Computed values

CH2CHCH2* + O* → CH2CHCH* + OH* on Rh(100); harmonic transition-state theory on RPBE//rev-vdW-DF2; 200 °C forward rate constant per site at unit coverages, log10(k/s⁻¹): 1.8; 300 °C forward rate constant per site at unit coverages, log10(k/s⁻¹): 3.6; 400 °C forward rate constant per site at unit coverages, log10(k/s⁻¹): 4.8; log10 of the backward rate constant in site⁻¹ s⁻¹ at 300 °C and unit coverages: 2.9
Pt(CH3)2(CO)2* + O* → Pt(CH2)(CH3)(CO)2* + OH* on Pt(111); harmonic transition-state theory on rev-vdW-DF2 (remark: this method missed its lab check on barriers); 200 °C forward rate constant per site at unit coverages, log10(k/s⁻¹): -1.3; 300 °C forward rate constant per site at unit coverages, log10(k/s⁻¹): 1.2; 400 °C forward rate constant per site at unit coverages, log10(k/s⁻¹): 2.9
loss of one F atom from adsorbed IrF6 to the Ir(211) surface, leaving IrF5* and F*, at a CO precoverage of 7.3 per nm², 1.09 nm² of surface per periodic cell; harmonic transition-state theory on r2SCAN+rVV10//rev-vdW-DF2 (remark: the same calculation in rev-vdW-DF2 missed its lab check on clean surfaces' barriers; the layer has a lower arrangement that the search missed; the barrier may be too high, as the path starts above the reactants' lowest state; the layer rearranges into a higher form than its reference, and a lower one may exist; may be too fast, as any rise to the separated fragments isn't counted); log10(k1/s⁻¹), forward step, T = 200 °C: 4.0; log10(k1/s⁻¹), forward step, T = 300 °C: 5.4; log10(k1/s⁻¹), forward step, T = 400 °C: 6.5
reaction Ni(iPr-dad)* → Ni(CH3CH(CH3)NCHCHNC(CH3)CH3)* + H* on Al-terminated Ni2Al3(10-11), iPr-dad: 1,4-diisopropyl-1,4-diazabutadiene; harmonic transition-state theory on r2SCAN+rVV10//rev-vdW-DF2 (remark: the same calculation in rev-vdW-DF2 missed its lab check on barriers); log10(k1/s⁻¹), forward step, T = 200 °C: 5.6; log10(k1/s⁻¹), forward step, T = 300 °C: 6.9; log10(k1/s⁻¹), forward step, T = 400 °C: 7.9; log10 of the backward rate constant in site⁻¹ s⁻¹ at 300 °C and unit coverages: 6.7
reaction NiCp(NO)* → Ni(NO)* + (Cp)* on Ni-terminated δ-Ni2Si(100) (axes b < a < c) precovered with 2.9 N(CH3)2 per nm², 1.05 nm² of surface per periodic cell; harmonic transition-state theory on rev-vdW-DF2 (remark: this method missed its lab check on clean surfaces' barriers; the layer rearranges into a higher form than its reference, and a lower one may exist; an adsorbate's ring lies on the surface, and has nearly left its metal; the barrier may be too high, as the path starts above the reactants' lowest state; a lower path, on which other bonds change too, may exist; may be too fast, as any rise to the separated fragments isn't counted); log10(k1/s⁻¹), forward step, T = 200 °C: -1.5; log10(k1/s⁻¹), forward step, T = 300 °C: 1.2; log10(k1/s⁻¹), forward step, T = 400 °C: 3.0
dissociation of SiH3N(CH3)2* into SiH2N(CH3)2* and H* on the Si-terminated NbSi2(10-12) surface precovered with 13.7 Si atoms/nm², 1.53 nm² of surface per periodic cell; harmonic transition-state theory on optB88-vdW//rev-vdW-DF2 (remark: the same calculation in rev-vdW-DF2 missed its lab check on clean surfaces' barriers; the surface itself rearranges; the layer has a lower arrangement that the search missed; the barrier may be too high, as the path starts above the reactants' lowest state; may be too fast, as any rise to the separated fragments isn't counted); log10(k1/s⁻¹), forward step, T = 200 °C: 3.2; log10(k1/s⁻¹), forward step, T = 300 °C: 5.0; log10(k1/s⁻¹), forward step, T = 400 °C: 6.2
the reaction Ni(CH2CHCH2)(Cp)* → Ni(CH2CCH2)(Cp)* + H* on Si-terminated NiSi2(111) precovered with 5.2 CH2CHCH2 per nm², 1.15 nm² cell; harmonic transition-state theory on RPBE//rev-vdW-DF2 (remark: the surface itself rearranges; the layer rearranges into a lower form than its reference; the layer has a lower arrangement that the search missed; counts from the reactant's rearranged layer; the top may be too high, as its layer is in a higher form than the reactant's; the search may have missed a lower arrangement of the layer; may be too fast, as any rise to the separated fragments isn't counted; the reactant is unbound in this method, so this means little); log10(k1/s⁻¹), forward step, T = 200 °C: -24.2; log10(k1/s⁻¹), forward step, T = 300 °C: -18.0; log10(k1/s⁻¹), forward step, T = 400 °C: -13.7
the reaction CH3CH2CH2C* → CH3CH2CHC* + H* on Ni/Si-terminated NiSi(010) (axes b < a < c); harmonic transition-state theory on RPBE//rev-vdW-DF2; log10(k1/s⁻¹), forward step, T = 200 °C: 6.7; log10(k1/s⁻¹), forward step, T = 300 °C: 7.7; log10(k1/s⁻¹), forward step, T = 400 °C: 8.5; log10 of the backward rate constant in site⁻¹ s⁻¹ at 300 °C and unit coverages: 6.5
dissociation of adsorbed CH3C(C)NH2 into adsorbed CH2C(C)NH2 and H on the Co/Si-terminated CoSi2(110) surface; harmonic transition-state theory on optB88-vdW//rev-vdW-DF2 (remark: the same calculation in rev-vdW-DF2 missed its lab check on barriers; the barrier may be too low, as DFT didn't follow the whole path); log10(k1/s⁻¹), forward step, T = 200 °C: -0.2; log10(k1/s⁻¹), forward step, T = 300 °C: 1.8; log10(k1/s⁻¹), forward step, T = 400 °C: 3.1; log10 of the backward rate constant in site⁻¹ s⁻¹ at 300 °C and unit coverages: 7.9
adsorbed SiCl2CH3 splitting into adsorbed CH3 and SiCl2 on the C54-TiSi2(131) slab (Si/Ti-terminated, axes a < b < c); harmonic transition-state theory on r2SCAN+rVV10//rev-vdW-DF2 (remark: the same calculation in rev-vdW-DF2 missed its lab check on barriers); log10(k1/s⁻¹), forward step, T = 200 °C: -5.7; log10(k1/s⁻¹), forward step, T = 300 °C: -2.5; log10(k1/s⁻¹), forward step, T = 400 °C: -0.3; log10 of the backward rate constant in site⁻¹ s⁻¹ at 300 °C and unit coverages: -4.2
NH3* → NH2* + H* on Ru(0001) at a MeCp precoverage of 1.9 nm⁻², 1.59 nm² of surface per periodic cell; harmonic transition-state theory on optB88-vdW//rev-vdW-DF2 (remark: the same calculation in rev-vdW-DF2 missed its lab check on clean surfaces' barriers); log10(k1/s⁻¹), forward step, T = 200 °C: 3.4; log10(k1/s⁻¹), forward step, T = 300 °C: 5.1; log10(k1/s⁻¹), forward step, T = 400 °C: 6.2; log10 of the backward rate constant in site⁻¹ s⁻¹ at 300 °C and unit coverages: 2.2
CH2OH(ads) → CH2(ads) + OH(ads) on NiAl(100) with Al termination; harmonic transition-state theory on rev-vdW-DF2 (remark: this method missed its lab check on barriers); log10(k1/s⁻¹), forward step, T = 200 °C: 8.9; log10(k1/s⁻¹), forward step, T = 300 °C: 9.7; log10(k1/s⁻¹), forward step, T = 400 °C: 10.3; log10 of the backward rate constant in site⁻¹ s⁻¹ at 300 °C and unit coverages: -7.0
reaction C2* → 2 C* on Al/Co-terminated CoAl(110) precovered with 6.6 AlCl per nm², 0.91 nm² of surface per periodic cell; harmonic transition-state theory on rev-vdW-DF2 (remark: this method missed its lab check on clean surfaces' barriers); log10(k1/s⁻¹), forward step, T = 200 °C: -10.7; log10(k1/s⁻¹), forward step, T = 300 °C: -6.6; log10(k1/s⁻¹), forward step, T = 400 °C: -3.7; log10 of the backward rate constant in site⁻¹ s⁻¹ at 300 °C and unit coverages: -7.0
dissociation of adsorbed MoCl4 into adsorbed MoCl3 and Cl on the I-covered, Si-terminated Mo3Si(110) surface (5.9 I nm⁻²), 1.35 nm² of surface per periodic cell; harmonic transition-state theory on r2SCAN+rVV10//rev-vdW-DF2 (remark: the same calculation in rev-vdW-DF2 missed its lab check on clean surfaces' barriers; may be too fast, as any rise to the separated fragments isn't counted); log10(k1/s⁻¹), forward step, T = 200 °C: 1.4; log10(k1/s⁻¹), forward step, T = 300 °C: 3.2; log10(k1/s⁻¹), forward step, T = 400 °C: 4.4; log10 of the reactive sticking coefficient at 300 °C, neglecting site blocking by the layer: -10.3
reaction Hf(CH3)(NH2)Cp2* → Hf(NH2)Cp2* + CH3* on Hf/N-terminated HfN(100); harmonic transition-state theory on r2SCAN+rVV10//rev-vdW-DF2 (remark: the same calculation in rev-vdW-DF2 missed its lab check on barriers); log10(k1/s⁻¹), forward step, T = 200 °C: 7.2; log10(k1/s⁻¹), forward step, T = 300 °C: 8.3; log10(k1/s⁻¹), forward step, T = 400 °C: 9.0; log10 of the backward rate constant in site⁻¹ s⁻¹ at 300 °C and unit coverages: 2.0
reaction Co(Me-amd)2* → Co(CH3NC(CH3)NCH2)(Me-amd)* + H* on Co/Si-terminated CoSi(100) precovered with 3.8 I per nm², 1.56 nm² cell, Me-amd: N,N'-dimethylacetamidinate; harmonic transition-state theory on RPBE//rev-vdW-DF2 (remark: the barrier may be far too high, as the path may not begin at the reactant's lowest pose; the search may have missed a lower arrangement of the layer; may be too fast, as any rise to the separated fragments isn't counted); log10(k1/s⁻¹), forward step, T = 200 °C: -7.8; log10(k1/s⁻¹), forward step, T = 300 °C: -4.0; log10(k1/s⁻¹), forward step, T = 400 °C: -1.4
reaction Al(C2H5)I2* → AlI2* + C2H5* on Al/Cu-terminated η2-CuAl(001) (axes b < c < a); harmonic transition-state theory on r2SCAN+rVV10//rev-vdW-DF2 (remark: the same calculation in rev-vdW-DF2 missed its lab check on barriers); log10(k1/s⁻¹), forward step, T = 200 °C: 6.4; log10(k1/s⁻¹), forward step, T = 300 °C: 7.4; log10(k1/s⁻¹), forward step, T = 400 °C: 8.1; log10 of the backward rate constant in site⁻¹ s⁻¹ at 300 °C and unit coverages: 8.7; log10 of the reactive sticking coefficient at 300 °C: 0.0
surface decomposition of CHNH2* to CHNH* + H* on the Si termination of Mo5Si3(110); harmonic transition-state theory on r2SCAN+rVV10//rev-vdW-DF2 (remark: the same calculation in rev-vdW-DF2 missed its lab check on barriers); log10(k1/s⁻¹), forward step, T = 200 °C: 0.7; log10(k1/s⁻¹), forward step, T = 300 °C: 2.9; log10(k1/s⁻¹), forward step, T = 400 °C: 4.5; log10 of the backward rate constant in site⁻¹ s⁻¹ at 300 °C and unit coverages: -1.7
the reaction SiBrI* → SiBr* + I* on Mo/Si-terminated tetragonal MoSi2(110); harmonic transition-state theory on r2SCAN+rVV10//rev-vdW-DF2 (remark: the same calculation in rev-vdW-DF2 missed its lab check on barriers; no saddle, as the path falls straight to the products); log10(k1/s⁻¹), forward step, T = 200 °C: 11.9; log10(k1/s⁻¹), forward step, T = 300 °C: 12.0; log10(k1/s⁻¹), forward step, T = 400 °C: 12.1; log10 of the backward rate constant in site⁻¹ s⁻¹ at 300 °C and unit coverages: 10.4
NH2* + O* → NH* + OH* on ScSi(010) (axes c < a < b) with mixed Sc/Si termination; harmonic transition-state theory on RPBE//rev-vdW-DF2; 200 °C forward rate constant per site at unit coverages, log10(k/s⁻¹): 1.0; 300 °C forward rate constant per site at unit coverages, log10(k/s⁻¹): 3.1; 400 °C forward rate constant per site at unit coverages, log10(k/s⁻¹): 4.5; log10 of the backward rate constant in site⁻¹ s⁻¹ at 300 °C and unit coverages: 10.1
reaction RuCl2(CO)3* → RuCl(CO)3* + Cl* on Ru/Si-terminated CsCl-type RuSi(110) precovered with 5.1 Cl per nm², 0.97 nm² of surface per periodic cell; harmonic transition-state theory on rev-vdW-DF2 (remark: this method missed its lab check on clean surfaces' barriers; the surface itself rearranges; an adsorbed state may be short-lived; the layer rearranges into a higher form than its reference, and a lower one may exist; may be too fast, as any rise to the separated fragments isn't counted); log10(k1/s⁻¹), forward step, T = 200 °C: 10.4; log10(k1/s⁻¹), forward step, T = 300 °C: 10.9; log10(k1/s⁻¹), forward step, T = 400 °C: 11.3
the reaction AlH(CH3)2* → Al(CH3)2* + H* on Al/Sc-terminated Al3Sc(111) precovered with 8.6 Cl per nm², 1.16 nm² cell; harmonic transition-state theory on r2SCAN+rVV10//rev-vdW-DF2 (remark: the same calculation in rev-vdW-DF2 missed its lab check on clean surfaces' barriers; the saddle has no imaginary mode on a rigid slab; the layer rearranges into a higher form than its reference, and a lower one may exist); log10(k1/s⁻¹), forward step, T = 200 °C: 12.2; log10(k1/s⁻¹), forward step, T = 300 °C: 12.2; log10(k1/s⁻¹), forward step, T = 400 °C: 12.3
decomposition of adsorbed CCCHCC to adsorbed CCHCC and adsorbed atomic carbon on Al/Ru-terminated RuAl(110); harmonic transition-state theory on r2SCAN+rVV10//rev-vdW-DF2 (remark: the same calculation in rev-vdW-DF2 missed its lab check on barriers; the slab's lower magnetic state isn't used); log10(k1/s⁻¹), forward step, T = 200 °C: -4.5; log10(k1/s⁻¹), forward step, T = 300 °C: -1.4; log10(k1/s⁻¹), forward step, T = 400 °C: 0.8; log10 of the backward rate constant in site⁻¹ s⁻¹ at 300 °C and unit coverages: -5.2
reaction AlH3(N(CH3)3)* → AlH3* + N(CH3)3* on Al-terminated Al3Ta(110) precovered with 17.9 Ta per nm², 1.4 nm² of surface per periodic cell; harmonic transition-state theory on r2SCAN+rVV10//rev-vdW-DF2 (remark: the same calculation in rev-vdW-DF2 missed its lab check on clean surfaces' barriers; a bond is so stretched that an adsorbate may be little more than its pieces; an adsorbed state may be short-lived; it may split as it lands; may be too fast, as any rise to the separated fragments isn't counted; further bonds break past the saddle); log10(k1/s⁻¹), forward step, T = 200 °C: 4.4; log10(k1/s⁻¹), forward step, T = 300 °C: 5.9; log10(k1/s⁻¹), forward step, T = 400 °C: 7.0